Computed values

crystal, space group, functional, remark, formation energy [eV per atom]
ZrCu2Ga, Fm-3m, PET-OMat-S (machine-learned potential), -, -0.30
trigonal HfN₂O₆F₂, P-3m1, r2SCAN+rVV10, doubtful: it includes the strain energy of another functional's geometry, -1.09
C3Si2, I41/amd, HSE06, -, 0.69
trigonal Al₂Pt₂LaCd, P-3m1, mBEEF, -, -0.97
tetragonal AlZr₂Hf, P4/mmm, r2SCAN, -, -0.29
monoclinic Sc₂YLaGe₂O₁₀, C2, MACE-MPA-0 (machine-learned potential), -, -3.02
cubic Al₄NbHf, F-43m, SCAN, -, -0.40
cubic AlIrHfCa, F-43m, r2SCAN, -, -0.52
orthorhombic SiN (silicon mononitride), Pnnm, RPA@r2SCAN, -, -0.91
tetragonal Pd₂IrNb₃, P4/mmm, PBEsol, -, -0.42
tetragonal VGeAs, I4mm, r2SCAN, -, -0.15
monoclinic Au₂SrGeS₂Se₂, C2, r2SCAN, doubtful: it relaxed to a cell whose proportions differ from the given one's by over 8%, -0.79